bare Cu(111), reaction [C7H8N]* + HfCl4 → Cl* + [C7H8N]HfCl3 at a full inhibitor layer of p-toluidine (bound by toluidine → C7H8N* + ½ H2; 4.0 per nm²), 1.48 nm² cell by optB88-vdW//r²SCAN+rVV10 (remark: not checked against measurements; the top may be a constrained point on the way into the layer) → energy of the transition state with respect to the separated reactants 0.02 eV
clean Ru(0001), reaction Hf(NMe2)4 → Hf(NMe2)3* + NMe2* (Hf(NMe2)4 = tetrakis(dimethylamido)hafnium) at a full inhibitor layer of (dimethylamino)dimethyl(octyl)silane (bound by SiMe2(nOct)(NMe2) → SiC12H28N* + ½ H2; 1.9 per nm²), less one molecule per cell,, surface cell area 1.57 nm² by rev-vdW-DF2//r²SCAN+rVV10 (remark: not checked against measurements; the reference layer relaxed to a lower form) → energy of the transition state with respect to the separated reactants 0.77 eV, barrier height measured from the adsorbed state 1.81 eV, ΔE‡ shift of the TS level by the inhibitor (inhibited − uninhibited, best site on each) 3.33 eV, final-state energy with products adsorbed, relative to reactants at infinite separation 0.39 eV
amorphous HfO<sub>2</sub> surface with an OH density of 6.7 nm⁻², reaction O-H* + ZrCp(NMe2)3 → O-Zr(C5H5)(NMe2)2* + HNMe2 (ZrCp(NMe2)3 = (cyclopentadienyl)tris(dimethylamido)zirconium) at a full inhibitor layer of butanethiol (bound by BuSH + OH* → C4H9S* + H2O; 3.3 per nm²), surface cell area 1.19 nm² by ωB97M-V//r²SCAN+rVV10 (remark: not checked against measurements; a surface atom is drawn up, over an unknown barrier; from a constrained structure, not a true saddle; one patch of a glass that a learned potential made) → energy of the transition state with respect to the separated reactants 0.78 eV, barrier height measured from the adsorbed state 1.78 eV
W(110) + (2×1)-O(3-fold hollow) at θ = 1/2, reaction [C6H6N]* + HfCl4 → Cl* + [C6H6N]HfCl3 at a full inhibitor layer of aniline (bound by aniline → C6H6N* + ½ H2; 3.5 per nm²), surface cell area 1.70 nm² by rev-vdW-DF2//r²SCAN+rVV10 (remark: not checked against measurements; from a constrained structure, not a true saddle; the top may be a constrained point on the way into the layer) → energy of the transition state with respect to the separated reactants 1.23 eV
clean TiN(100) surface, reaction [C5HF6O2]* + Mo(CO)6 → [C5HF6O2]Mo(CO)5* + CO at a full inhibitor layer of hexafluoroacetylacetone (enol) (bound by Hhfac → C5HO2F6* + ½ H2; 2.8 per nm²), surface cell area 1.78 nm² by rev-vdW-DF2//r²SCAN+rVV10 (remark: not checked against measurements; from a constrained structure, not a true saddle) → energy of the transition state with respect to the separated reactants 4.97 eV
amorphous SiO2 with 4.1 OH per nm², reaction CCTBA → Co2(CO)5(C6H10)* + CO (CCTBA = dicobalt hexacarbonyl tert-butylacetylene) at a full inhibitor layer of (dimethylamino)trimethylsilane (bound by SiMe3(NMe2) + H* → SiC3H9* + C2H7N; 2.8 per nm²), less one molecule per cell,, 1.45 nm² cell by HSE06-D3(BJ)//r²SCAN+rVV10 (remark: not checked against measurements; from a constrained structure, not a true saddle; its electronic state is in doubt; one patch of a glass that a learned potential made; the slab has a lower form) → energy of the transition state with respect to the separated reactants 0.58 eV, barrier height measured from the adsorbed state 1.52 eV, ΔE‡ shift of the TS level by the inhibitor (inhibited − uninhibited, best site on each) 0.22 eV